Simulation summary

Crystal, Symmetry, System, Functional, Result
Sc2MgGe2, "P4/mbm, #127", -, r2SCAN, theoretical density 4.47 g cm⁻³; energy above the convex hull of competing phases -15 meV atom⁻¹; cohesive energy (E_coh) 4.27 eV atom⁻¹; Fermi-level density of states 0.28 per eV per atom
CsKBe2V2O8, "P-3m1, #164", -, r²SCAN+rVV10, calculated E_g^dir 3.63 eV
LiPbBr3, "R3c, #161", gap: HSE06, the Bethe-Salpeter equation (on r²SCAN's bands), lowest singlet exciton binding energy from the Bethe–Salpeter equation 0.663 eV; energy offset ΔE of the lowest optically bright exciton from the lowest singlet state 0.000 meV; splitting between the lowest singlet and the first non-dark singlet 0.000 meV; total oscillator strength of the lowest bright exciton 3.65 per nm³; polarization-maximized oscillator strength of the lowest bright excitonic transition 11.0 per nm³; energy of the lowest singlet exciton relative to the lowest triplet 318.8 meV
Ba2CaMoO6, "I4/m, #87", -, HSE06, net magnetization 0.00 μB/atom
NaMgAlF6, "Pc, #7", -, r2SCAN, E_f -3.68 eV atom⁻¹
CaIrPtB2, F222, -, r2SCAN, E_f -0.70 eV atom⁻¹
TlVBr3, "P63/mmc, #194", -, r²SCAN+U+rVV10, net magnetization 0.00 μB/atom
Nb2Ni6B7, "P-3, #147", -, PBE, theoretical density 7.30 g cm⁻³; energy above the convex hull of competing phases 88 meV atom⁻¹; cohesive energy (E_coh) 6.14 eV atom⁻¹; Fermi-level density of states 0.58 per eV per atom
Sr11Cu2S7, "R3m, #160", -, r2SCAN, net magnetization 0.00 μB/atom
NaGdSe2, "R-3m, #166", -, r2SCAN, net magnetization 0.00 μB/atom
CaThTe2, "P63/mmc, #194", -, HSEsol, calculated E_g^dir 0.43 eV; theoretical density 7.21 g cm⁻³
Pb3Ir2Te3, R-3, -, r²SCAN+rVV10, net magnetization 0.00 μB/atom